Task: estimate the DFT-r2SCAN result for the (11-20) surface of PdFeTe2 in P-3m1 (8.0 Å film).
Answer: mean distance to the nearest neighbour 2.657 Å, distance between the film's outermost nuclei 7.995 Å and shortest distance between two atoms 2.639 Å

Task: estimate the DFT-PBEsol result for the (110) surface of RbAg3Te2 in C2/m (4.3 Å film).
Answer: mean distance to the nearest neighbour 2.758 Å, distance between the film's outermost nuclei 3.904 Å and shortest distance between two atoms 2.636 Å

Q: What does DFT-HSE06 give for CsHg2GaTe4 in I222?
A: The theoretical band gap is 2.06 eV.

Task: estimate the DFT-r2SCAN result for Co<sub>Rh</sub> in RhIr<sub>3</sub>Y<sub>2</sub> in R-3m (on 1 of 4 sublattice sites).
Answer: lattice constant a 5.337 Å, lattice constant c 12.88 Å, mean distance from the doped site to its 6 nearest neighbours 2.582 Å and change in volume per atom -1.032 %